Computed values

Crystal	Space group	Theory	Result
CaBeSbH	P3m1	HSE06 hybrid DFT	second-order elastic constant C33 86.60 GPa; second-order elastic constant C44 38.01 GPa; Voigt-Reuss-Hill Poisson ratio ν_VRH 0.195; polycrystalline P-wave velocity 5.217 km/s; shear sound speed (polycrystalline) 3.212 km/s; elastic Debye temperature θD 408.2 K
V2WMn2	R-3m	HSE06 hybrid DFT	second-order elastic constant C33 426.6 GPa; second-order elastic constant C44 144.1 GPa; Voigt-Reuss-Hill Poisson ratio ν_VRH 0.290; polycrystalline P-wave velocity 6.398 km/s; shear sound speed (polycrystalline) 3.476 km/s; elastic Debye temperature θD 498.0 K
In2CN2O2	P63/mmc	GAM	second-order elastic constant C33 160.6 GPa; second-order elastic constant C44 15.26 GPa; Voigt-Reuss-Hill Poisson ratio ν_VRH 0.454; polycrystalline P-wave velocity 4.923 km/s; shear sound speed (polycrystalline) 1.431 km/s; elastic Debye temperature θD 205.5 K
Ta3CrAl2C2	P3m1	GGA-PBEsol	second-order elastic constant C33 327.0 GPa; second-order elastic constant C44 156.8 GPa; Voigt-Reuss-Hill Poisson ratio ν_VRH 0.236; polycrystalline P-wave velocity 5.959 km/s; shear sound speed (polycrystalline) 3.502 km/s; elastic Debye temperature θD 487.2 K
Cu3AuSn6	R-3m	GGA-PBEsol	second-order elastic constant C33 121.5 GPa; second-order elastic constant C44 27.88 GPa; Voigt-Reuss-Hill Poisson ratio ν_VRH 0.369; polycrystalline P-wave velocity 3.602 km/s; shear sound speed (polycrystalline) 1.641 km/s; elastic Debye temperature θD 199.2 K
Ti2PtS6	P-3m1	r²SCAN+D3(BJ)	second-order elastic constant C33 40.16 GPa; second-order elastic constant C44 16.20 GPa; Voigt-Reuss-Hill Poisson ratio ν_VRH 0.222
KCdInCl6	P312	r2SCAN meta-GGA	second-order elastic constant C33 16.16 GPa; second-order elastic constant C44 8.32 GPa; Voigt-Reuss-Hill Poisson ratio ν_VRH 0.320; polycrystalline P-wave velocity 3.091 km/s; shear sound speed (polycrystalline) 1.591 km/s; elastic Debye temperature θD 171.7 K
wurtzite magnesium sulphide	P63mc	DFT-LDA	second-order elastic constant C33 71.86 GPa; second-order elastic constant C44 17.85 GPa; Voigt-Reuss-Hill Poisson ratio ν_VRH 0.370; polycrystalline P-wave velocity 6.236 km/s; shear sound speed (polycrystalline) 2.833 km/s; elastic Debye temperature θD 337.7 K
MgGd3O	R-3m	GGA-PBEsol	second-order elastic constant C33 125.7 GPa; second-order elastic constant C44 42.25 GPa; largest atomic spin magnetic moment 6.967 μ_B; Voigt-Reuss-Hill Poisson ratio ν_VRH 0.244; polycrystalline P-wave velocity 4.061 km/s; shear sound speed (polycrystalline) 2.363 km/s
TaTiN	P4/nmm	r2SCAN meta-GGA	second-order elastic constant C33 215.4 GPa; second-order elastic constant C44 147.0 GPa; Voigt-Reuss-Hill Poisson ratio ν_VRH 0.275; polycrystalline P-wave velocity 5.979 km/s; shear sound speed (polycrystalline) 3.330 km/s; elastic Debye temperature θD 473.9 K
WPd4	R-3m	r2SCAN meta-GGA	second-order elastic constant C33 357.6 GPa; second-order elastic constant C44 59.16 GPa; Voigt-Reuss-Hill Poisson ratio ν_VRH 0.425; polycrystalline P-wave velocity 4.330 km/s; shear sound speed (polycrystalline) 1.561 km/s; elastic Debye temperature θD 213.8 K
WCo2Pt	P4/mmm	GGA-PBEsol	second-order elastic constant C33 423.0 GPa; second-order elastic constant C44 197.9 GPa; Voigt-Reuss-Hill Poisson ratio ν_VRH 0.288; polycrystalline P-wave velocity 5.588 km/s; shear sound speed (polycrystalline) 3.048 km/s; elastic Debye temperature θD 435.9 K
ordered Mg0.5Cd0.5Se	P-4m2	r2SCAN meta-GGA	second-order elastic constant C33 61.05 GPa; second-order elastic constant C44 23.84 GPa; Voigt-Reuss-Hill Poisson ratio ν_VRH 0.354; polycrystalline P-wave velocity 4.029 km/s; shear sound speed (polycrystalline) 1.917 km/s; elastic Debye temperature θD 212.6 K
SrRu2Se6	P-31m	GGA-PBEsol	second-order elastic constant C33 95.38 GPa; second-order elastic constant C44 43.69 GPa; Voigt-Reuss-Hill Poisson ratio ν_VRH 0.312; polycrystalline P-wave velocity 4.444 km/s; shear sound speed (polycrystalline) 2.323 km/s; elastic Debye temperature θD 275.4 K
Zr2SiC	P63/mmc	HSE06 hybrid DFT	second-order elastic constant C33 292.9 GPa; second-order elastic constant C44 122.9 GPa; Voigt-Reuss-Hill Poisson ratio ν_VRH 0.227; polycrystalline P-wave velocity 7.279 km/s; shear sound speed (polycrystalline) 4.324 km/s; elastic Debye temperature θD 565.8 K
ordered Si0.5Sn0.5	P63mc	GGA-PBEsol	second-order elastic constant C33 128.6 GPa; second-order elastic constant C44 32.66 GPa; Voigt-Reuss-Hill Poisson ratio ν_VRH 0.244; empirical Vickers hardness estimate 5.765 GPa; polycrystalline P-wave velocity 4.989 km/s; shear sound speed (polycrystalline) 2.905 km/s